{"formula": "zincblende ZnS(110) surface with one H2S adsorbed per surface Zn atom and 1/3 of the molecules dissociated to SH + H", "case": "band of the S-H stretch of weakly hydrogen-bonded SH bonded to three Zn (2 modes per cell), 1.2 nm² cell", "xc": "PBEsol", "remark": "not checked against measurements", "out-of-plane IR intensity per cell [km/mol]": 7.9}
{"formula": "an extra Ta atom in amorphous SiO2", "case": "mean over cells' lowest sites", "xc": "PBEsol on r2SCAN geometries", "remark": "not checked against measurements; a learned potential made the glass", "(2+/3+) thermodynamic transition level above the valence band edge [eV]": 1.13, "(+/2+) thermodynamic transition level above the valence band edge [eV]": 1.74, "(0/+) thermodynamic transition level above the valence band edge [eV]": 3.01}
{"formula": "bare Si(001)-2×1", "case": "band of the scissor of SiH2 bonded to Cl and Ge (one mode per cell) at the reacting site after the step SiH3Cl(g) → SiH2Cl* + H* (at neighbouring atoms of two dimers in one row (bare Si and bare Ge)), 2.4 nm² cell", "xc": "r2SCAN+rVV10", "remark": "not checked against measurements; the product may have lower forms", "out-of-plane IR intensity per cell [km/mol]": 22}
{"formula": "dissociation of adsorbed Rh(CH2CHCH2)3 to adsorbed Rh(CH2CHCH2)2 and CH2CHCH2 on the Rh(111) surface with CO preadsorbed at a coverage of 7.6 nm⁻²", "case": "1.57 nm² cell", "xc": "harmonic transition-state theory on r2SCAN+rVV10//rev-vdW-DF2", "remark": "the same calculation in rev-vdW-DF2 missed its lab check on clean surfaces' barriers; an adsorbed state may be short-lived; the path may rise further; only an estimate, as no saddle converged; the slab's lower magnetic state isn't used; may be too fast, as any rise to the separated fragments isn't counted", "log10(k_1/s⁻¹), forward step, T = 200 °C": 9.6, "log10(k_1/s⁻¹), forward step, T = 300 °C": 10.1, "log10(k_1/s⁻¹), forward step, T = 400 °C": 10.5}